First-principles data

AsLu2Te (space group P3m1, no. 156) | r2SCAN | density of states within about 0.4 eV of the Fermi energy: 0.372 states/eV per atom | energy difference ΔE with respect to the P63/mmc ordered configuration: 53.20 meV atom⁻¹
RbMgCrBr6 (space group P312) | HSE06 (remark: doubtful) | hole eff. mass (directional harmonic avg.): 1.169 m₀
Zn3SnHg2S6 (space group P1) | PBEsol | atomic volume: 22.9 Å3/atom
LaMn2NSi (space group Cmcm, no. 63), +1.5% strain along the [100] axis, no transverse cell relaxation | HSE06 | net spin moment: 0.00 Bohr magnetons per atom
Co2NiSi3Ti3 (space group Amm2, no. 38) | PBEsol | heat of formation: -0.86 eV atom⁻¹
Ag2BiLaO2Se2 (space group P4mm, no. 99) | SevenNet-0 (machine-learned potential) | min. optical phonon freq. at Γ (imag. as negative): 15.20 cm⁻¹
Hg4SeSnTe4 (space group Imm2, no. 44) | HSE06 | calculated min. direct gap: 1.135 eV | hole eff. mass (directional harmonic avg.): 1.481 m₀
Y2RuZnC (space group P4/mmm), +2% biaxial strain in the (100) plane, other dimensions held | r2SCAN | mean nearest-neighbor separation: 2.423 Å | shortest C–neighbor distance in the first coordination shell: 1.974 Å | distance from carbon to the furthest atom in its first coordination sphere: 1.974 Å
Ca5Pb4Al (space group P4/mmm) | PET-OMAD-S (machine-learned potential) | C44: 22.59 GPa | Voigt-Reuss-Hill Poisson ratio ν_VRH: 0.335 | polycrystalline longitudinal sound velocity: 2.858 km s⁻¹ | transverse elastic wave velocity in the polycrystal: 1.424 km s⁻¹ | θD from elastic constants: 156.4 K
Ni2AuCuIn8 (space group P422), +0.75% shear strain between [001] and [110] | PET-MAD-S 1.6 (machine-learned potential) | E(ε) − E(0): 0.046 meV atom⁻¹ | shearing stress: 0.091 GPa
Mo2SSeTe2 (space group R3m, no. 160) | rVV10 | hole eff. mass (directional harmonic avg.): 1.127 m₀
Co10Ta5V (space group Immm, no. 71), ε_biax = +3% in the (001) plane | PBEsol | distance from vanadium to the furthest atom in its first coordination sphere: 2.527 Å | ε⊥ (normal to the (001) plane): -3.249 %